DFT results

Q: What does GGA-PBEsol give for Cu substituting for Ge in MnGaGe [P4/nmm] (1 in 8)?
A: The density of states within about 0.4 eV of the Fermi level is 0.436 states/eV per atom, the spin polarisation near the Fermi level is -21.61 % and the largest spin moment on one atom is 2.014 μB.

Q: What does PBEsol+DMFT give for Co6Pd [R-3m]?
A: The largest lasting moment of a d shell in the paramagnet is 1.143 μB and the largest instantaneous moment of a d shell is 1.736 μB.

Task: estimate the DFT-LDA result for the (100) face of Pt-Cu compound Pt2Cu [Cmcm] (7.5-Å-thick slab).
Answer: density of states within about 0.2 eV of the Fermi level 1.198 states/eV per atom

Q: What does r²SCAN+SOC give for a neutral Pt monovacancy (VPt) (site 1 of 4) in W-Pt-Cu compound WPt9Cu2 [P4/mmm] (48-atom supercell)?
A: The density of states within about 0.4 eV of the Fermi level is 0.842 states/eV per atom.

Task: estimate the GGA-PBEsol result for Ba2SrCaP2O [Immm].
Answer: transverse speed of sound in a polycrystal 2.731 km/s, elastic Debye temperature 303.4 K and hole mass (harmonic mean over directions) 0.209 m_e

Q: What does WC give for VW3 [Fm-3m] (remark: doubtful: it includes the strain energy of another functional's geometry)?
A: The formation energy is -0.09 eV/atom.

Task: estimate the TASK result for a 2D slab of magnesium vanadium bromide Mg2VBr6 [C2/m] (number of layers: 1).
Answer: largest spin moment on one atom 2.787 μB

Q: What does mBEEF give for a (001) surface slab of scandium bismuth telluride Sc3BiTe2 (thickness: approx. 12 Å, indexing: ordered cell, substitution: S for outermost Te)?
A: The work function is 3.07 eV.

Q: What does SOGGA give for Te-site Ir (IrTe) in α-O2Te [P4_12_12] (1-in-8 replacement) (remark: doubtful)?
A: The calculated gap between filled and empty levels is 0.000 eV.

Task: estimate the HSE12+SOC result for the (110) surface of Y2ZnAl [P4/mmm] (7.5 Å film).
Answer: density of states within about 0.2 eV of the Fermi level 0.531 states/eV per atom

Task: estimate the r2SCAN meta-GGA result for the barium lanthanum rhodium oxide Ba2LaRhO6 [Fm-3m].
Answer: lattice constant a 8.556 Å, density 6.495 g/cm³, mean distance to the nearest neighbour 2.204 Å and shortest distance between two atoms 1.951 Å

Task: estimate the BLYP+D3(BJ) result for Ga-site Li (LiGa) in zincblende GaN (1-in-16 replacement) (remark: doubtful: the moment doesn't fit the electron count, so bands are partly filled on this k-mesh).
Answer: net spin moment of the cell 0.889 μB and largest spin moment on one atom 0.130 μB

Q: What does EAM (force field) give for the Ni-Cu-Au compound Ni5Cu2Au2 [Immm]?
A: The volume is 12.4 Å³/atom.

Task: estimate the r2SCAN meta-GGA result for the (010) face of Co-Pt-Ni compound Co2Pt6Ni [Fmmm] (11.2-Å-thick slab).
Answer: surface energy 1.69 J/m2

Q: What does r²SCAN-L give for the Y-Ir-Ni-Al compound Y3IrNi2Al3 [P-62m]?
A: The calculated band gap is 0.00 eV.

Task: estimate the GGA-PBEsol result for Sb2Sc3Te(010) [C2/m] (12.3-Å-thick slab).
Answer: density of states within about 0.2 eV of the Fermi level 0.666 states/eV per atom

Q: What does HSE06 hybrid DFT give for the (11-20) face of francium ruthenium fluoride FrRuF6 [R-3m] (4.1-Å-thick slab)?
A: The ionization energy is 9.24 eV.

Experiment gives K2NbCl6 (Fm-3m) a formation enthalpy of -1594 kJ/mol.
Q: What does MACE-MPA-0 (machine-learned potential) give for the potassium niobium chloride K2NbCl6 [P-3m1]?
A: The formation energy is -1.71 eV/atom.

Task: estimate the HSE06 hybrid DFT result for Al2MgO4 spinel.
Answer: calculated widest gap near the Fermi level 7.207 eV and calculated gap between filled and empty levels 7.207 eV

Task: estimate the HSE06 hybrid DFT result for the (110) face of Ta-Au-Cu compound TaAu2Cu [P4mm] (6.1-Å-thick slab).
Answer: density of states within about 0.2 eV of the Fermi level 0.576 states/eV per atom

Task: estimate the r2SCAN meta-GGA result for Ga-site Ge (GeGa) in cobalt gallium carbide Co3GaC [Pm-3m] (1-in-7 replacement).
Answer: substitution energy 0.70 eV

Task: estimate the HSE12s result for a (010) surface slab of GeMoPt2Si2 (thickness: approx. 9 Å, indexing: ordered cell, substitution: Ni for outermost Si).
Answer: work function 4.57 eV

Q: What does AM05 give for the magnesium zinc tin oxide MgZnSnO4 [Imma] (remark: doubtful: it includes the strain energy of another functional's geometry)?
A: The formation energy is -1.87 eV/atom.

Q: What does GGA-PBEsol give for Hf-site In (InHf) in cobalt hafnium silicide Co2HfSi2 [I4/mmm] (1-in-5 replacement)?
A: The density of states within about 0.4 eV of the Fermi level is 0.565 states/eV per atom.

Task: estimate the r2SCAN meta-GGA result for Sn-site As (AsSn) (8-fold site) in Sr-Sn compound Sr5Sn3 [Fmmm] (1-in-12 replacement).
Answer: substitution energy -0.74 eV

Q: What does optB88-vdW give for the Sr-In compound Sr2In [P31m]?
A: The density of states within about 0.4 eV of the Fermi level is 0.956 states/eV per atom.

Q: What does rev-vdW-DF2 give for C2N2TaTi3(11-20) [R-3m] (6.1-Å-thick slab)?
A: The density of states within about 0.2 eV of the Fermi level is 0.502 states/eV per atom.

Q: What does r²SCAN+rVV10 give for the (110) face of Cr-Rh-Ni compound Cr4Rh4Ni5 [I4/m] (19.4-Å-thick slab)?
A: The work function is 4.31 eV.

Q: What does rev-vdW-DF2 give for NbSeSn2Te7Zr [Pm]?
A: The density of states within about 0.4 eV of the Fermi level is 0.495 states/eV per atom and the energy of mixing from ZrNbSn2Te8 and ZrNbSn2Se8 in the Pm structure is -10.90 meV/atom.

Task: estimate the GGA-PBEsol result for the Ti-Ag-Zn compound TiAg3Zn12 [P4/mmm].
Answer: bulk modulus 106 GPa

Task: estimate the GGA-PBEsol result for Ru substituting for Mg in MgC2 [P42/mnm] (12.5% Ru).
Answer: calculated widest gap near the Fermi level 1.550 eV and calculated gap between filled and empty levels 1.550 eV

Q: What does r²SCAN+rVV10 give for LaIr3Pt2 [P6/mmm]?
A: The density of states within about 0.4 eV of the Fermi level is 0.755 states/eV per atom.